DFT results

When a substitutional H impurity at the O site (6-fold site) in antiferrodistortive TiSrO3 (1 out of 24) is calculated with HISS (remark: doubtful), the net spin moment of the cell is 0.500 μB and the largest spin moment on one atom is 0.056 μB.
We ran PBEsol on a substitutional N impurity at the O site (next to 2 Ta) in TaFeBa2O6 (P4/mmm) (1 out of 24) (remark: not the ground state; doubtful) and found that its net spin moment of the cell is 15.94 μB.
We ran r²SCAN on a substitutional S impurity at the F site (site 3 of 3) in Sn2BaF5I (Pmma) (1 out of 20) (remark: doubtful) and found that its net spin moment of the cell is 1 μB.
When a substitutional Ag impurity at the Mn site in WZn2MnO6 (R3) (1 out of 4) is calculated with r2SCAN+rVV10 (remark: not the ground state), the net spin moment of the cell is 14 μB and the largest spin moment on one atom is 4.001 μB.
When a substitutional Al impurity at the Co site (site 1 of 2) in Co3B2O6 (Pnnm) (1 out of 12) is calculated with PBEsol (remark: not the ground state), the net spin moment of the cell is 32 μB and the largest spin moment on one atom is 2.534 μB.
We ran PBEsol on a substitutional Bi impurity at the Cd site in ordered Mg0.5Cd0.5Se0.5Te0.5 (R3m) (1 out of 16) (remark: doubtful: the moment doesn't fit the electron count, so bands are partly filled on this k-mesh) and found that its net spin moment of the cell is 0.750 μB and its largest spin moment on one atom is 0.176 μB.
We ran PBEsol on a substitutional Cd impurity at the Li site in AlLaLi2O4 (I-42m) (1 out of 8) (remark: doubtful) and found that its net spin moment of the cell is 0.182 μB and its largest spin moment on one atom is 0.026 μB.
When a neutral vacancy on the P sublattice in B6PAs3Sb2 (P3m1) (48-site supercell) is calculated with LDA, the net spin moment of the cell is 1 μB.
We ran TM on a neutral vacancy on the P sublattice (site 1 of 4) in ordered In0.875Ga0.125P0.5As0.5 (R3m) (48-site supercell) (remark: doubtful: the moment doesn't fit the electron count, so bands are partly filled on this k-mesh) and found that its net spin moment of the cell is 0.889 μB and its largest spin moment on one atom is 0.093 μB.
We ran HSE06 on a neutral vacancy on the Te sublattice (next to 1 Cr, 1 Sn and 2 V) in SnCrV3Te8 (R3m) (26-site supercell) and found that its net spin moment of the cell is 18 μB and its largest spin moment on one atom is 3.565 μB.
We ran LDA on neutral Li at an interstitial site in VHfBr6 (P-31m) (24-site supercell) and found that its net spin moment of the cell is 8 μB and its largest spin moment on one atom is 2.232 μB.
We ran LDA on V substituting for Zr (next to 6 S) in Zr3S4Se2 (P-3m1) (8.33% V) and found that its net spin moment of the cell is 1.007 μB and its largest spin moment on one atom is 1.059 μB.
We ran r²SCAN on Co2IrW (Ama2) and found that its net spin moment of the cell is 13.79 μB and its largest spin moment on one atom is 1.137 μB.
We ran LDA on a neutral Sb antisite on the In site (site 3 of 3) in ordered In0.5Ga0.25Al0.25Sb (P-4m2) (32-site supercell) and found that its net spin moment of the cell is 0.001 μB and its largest spin moment on one atom is 0.000 μB.
When a substitutional Sb impurity at the Si site in CaSiN2 (I-42d) (1 out of 16) is calculated with OFR2, the net spin moment of the cell is 1 μB and the largest spin moment on one atom is 0.146 μB.
We ran LDA+SOC on Cd substituting for Si in C40 CrSi2 (P6222) (4.17% Cd) (remark: doubtful: the moment doesn't fit the electron count, so bands are partly filled on this k-mesh) and found that its net spin moment of the cell is 0.998 μB, its largest spin moment on one atom is 0.236 μB and its largest orbital moment on one atom, in size is 0.003 μB.